Simulation summary

Compound & Space group & Method & Result \\
\hline
Ga$_{4}$In$_{3}$SbAs$_{6}$ & Cm & N12 & enthalpy of formation -0.2 eV/atom \\
RhRuZr$_{2}$ & Fm$\bar{3}$m & r2SCAN meta-GGA & mean atomic volume 17 Å3/atom \\